First-principles data

γ-NaFeO2, transition: Néel by r2SCAN+U fit to orders => mean-field Néel temperature by the fit to orders 1155 K, Curie-Weiss temperature by the fit to orders -1219 K, magnon bandwidth by the fit to orders 119 meV, magnon speed by the fit to orders 35.6 km/s
Ca3Ag2Zn2P4 (P-3m1) by DFT-r2SCAN => density 4.40 g/cm³, energy above competing phases 42 meV/atom, cohesive energy 3.41 eV/atom
Ag2HgSnTe3S (Cm) by HSE06 with spin-orbit coupling => band gap with spin-orbit coupling in HSE06 0.40 eV, spin splitting at the valence edge in HSE06 129 meV, linear coefficient of the valence edge's spin splitting in HSE06 1.75 eV Å, share of Rashba's pattern in the valence edge's spins in HSE06 50 %, share of the valence edge's spins on one axis in HSE06 99 %, overall share of the valence edge's spins on one axis in HSE06 82 %
CaNi4O8 (calcium nickel oxide) (R-3m), (01-18) facet by DFT-r2SCAN => ionization potential 5.52 eV
Cu2ZnO4 (copper zinc oxide) (I41/amd) by r2SCAN+U => density 5.59 g/cm³, energy above competing phases 75 meV/atom
CdAs2 (cadmium arsenide) (I4122), (100) facet by DFT-r2SCAN => surface energy 0.54 J/m2
MgAs2 (magnesium arsenide) (I4122) by DFT-r2SCAN => volume 24.2 Å³/atom
SrCd(CO3)2 (R-3) by DFT-HSE06 => computed least direct gap 6.10 eV
Ba4Nd2Cu6O13 (Pmmm) by DFT-r2SCAN => bulk modulus 108 GPa
Ti10Al3Sb3 (titanium aluminum antimonide) (P-62m) by DFT-r2SCAN => magnetic moment 0.00 μB/atom
massicot (PbO) by an optimally tuned hybrid (PBE-based) => tuned share of exact exchange at short range 16.6 %, spread of the Wannier function that it's tuned on 3.09 Å²
Cr3GeN (P-421m) by DFT-r2SCAN => largest atomic moment 2.51 μB, magnetisation 0.00 T, size of the spin polarisation at Fermi level 0.00 %